When a surface Cl atom (bonded to Si, and to Hf of the adsorbate; 0.9 Å below the adsorbate-free surface's top heavy atom) beside intact adsorbed Hf(NMe2)4 on Si₀.₅Ge₀.₅(100)(2×1) surface with one chlorine atom bonded to each end of every dimer (θ = 0.82 nm⁻²) is calculated with HSE06 ΔSCF on r2SCAN+rVV10 geometries (remark: its lab check passed, but had no case like this; one random arrangement of the alloy; at best metastable, as a reacted form is lower), the E_B(Cl 2p3/2) (adsorbate-free surface E_vac = 0, calibrated to one experimental line) is 204.34 eV.